CuTaS2 (copper tantalum sulfide) (P63/mmc, No. 194) by r2SCAN meta-GGA => Cu 3d PDOS at EF (states/eV/Cu atom) 0.004, Ta 5d PDOS at EF (states/eV/Ta atom) 0.091, S 3p PDOS at EF (states/eV/S atom) 0.009
HfNiAs (hafnium nickel arsenide) (P-6m2, No. 187) by r2SCAN meta-GGA => optical reflectivity R at 450 nm 44 %, optical reflectivity R at 550 nm 45 %, optical reflectivity R at 633 nm 42 %, optical reflectivity R at 650 nm 42 %
W-Co-Ni compound WCo4Ni15 (P4/mmm, No. 123) by r2SCAN meta-GGA => density of states at the Fermi level with spin-orbit coupling 1.08 per eV per atom, cohesive energy with SOC 4.71 eV atom⁻¹
GaAlS3 (gallium aluminum sulfide) (Cmc21, No. 36) by r2SCAN+rVV10 => b-axis hole effective mass 0.62 m₀, hole effective mass along a 2.1 m₀, hole effective mass along c 2.6 m₀
Cs3Sc3TiS8 (R-3m) by r2SCAN+rVV10 => electron effective mass in the ab plane 1.1 m₀, effective mass of electrons along the crystallographic c axis 1.5 m₀
Hf2TiZnN (hafnium titanium zinc nitride) (P4/mmm, No. 123) by r2SCAN meta-GGA => formation enthalpy -0.9 eV atom⁻¹
Ca2Mg2In2N (calcium magnesium indium nitride) (I41/amd, No. 141) by r2SCAN meta-GGA => lightness (L*) 79, CIELAB a* 3, CIELAB b* 2, chroma C* 4
Ba-Pt-In compound Ba5Pt2In (I4/mcm, No. 140) by r2SCAN meta-GGA (remark: metallic, and in good metals electrons carry most of the heat) => B/G ratio 2.59, longitudinal sound velocity vL 2.48 km/s, transverse acoustic velocity 1.25 km/s, average sound velocity 1.40 km/s, Debye characteristic temperature 125 K, amorphous limit of the lattice thermal conductivity 0.25 W/m-K
CaNi2O9P2 (Pnma, No. 62) by r2SCAN+U => ⟨V_Bader⟩(Ca) 11.7 Å³, ⟨V_Bader⟩(Ni) 8.1 Å³, ⟨V_Bader⟩(P) 2.8 Å³, ⟨V_Bader⟩(O) 13.9 Å³
CuGe2P4Si (I-42m, No. 121) by r2SCAN meta-GGA => optical reflectivity R at 450 nm 42 %, optical reflectivity R at 550 nm 37 %, optical reflectivity R at 633 nm 33 %, optical reflectivity R at 650 nm 32 %
Cs2NiCo3F12 (cesium nickel cobalt fluoride) (C2/m, No. 12) by r2SCAN+U => me* (DOS) 11 m₀, NC (300 K) 8.6e+20 per cm³, ΔE to next CB (same spin) 0.07 eV, separation between the spin-up and spin-down conduction band minima 3.33 eV, effective mass (holes) 41 m₀, density of states effective mass of holes 14 m₀
Fe2RuSi (iron ruthenium silicide) (F-43m, No. 216) by r2SCAN meta-GGA => NN Fe–Fe separation 2.50 angstrom, nearest-neighbour bond length d(Fe–Ru) 2.50 angstrom, nearest-neighbour bond length d(Fe–Si) 2.50 angstrom
RbZnRuBr6 (rubidium zinc ruthenium bromide) (P312, No. 149) by r2SCAN+rVV10 shifted to the HSE06 gap => ordinary-ray index of refraction at a wavelength of 589 nm 1.93, nc(589 nm) 1.96
Sn(OH)Cl (C2/m) by r2SCAN meta-GGA => electronic band gap at the r2SCAN level without SOC 2.79 eV
C4H8K2N4NiO10 (P21/c, No. 14) by r2SCAN+U+rVV10 => K 3p orbital occupancy per atom 6.0, band center ε_3p − E_VBM of occupied K states -12.54 eV, Ni 3d orbital occupancy per atom 8.5, band center ε_3d − E_VBM of occupied Ni states -1.96 eV, C 2p orbital occupancy per atom 1.9, band center ε_2p − E_VBM of occupied C states -6.67 eV
Tl2HgPdCl6 (thallium mercury palladium chloride) (C2/m, No. 12) by r2SCAN+rVV10 => ⟨V_Bader⟩(Tl) 31.3 Å³, ⟨V_Bader⟩(Hg) 22.9 Å³, ⟨V_Bader⟩(Pd) 16.9 Å³, ⟨V_Bader⟩(Cl) 28.2 Å³